Calculated properties

crystal  space group  theory  formation energy from the elements [eV/atom]
BaSn₂S₅ (barium tin sulfide)  No. 56  MS2  -1.0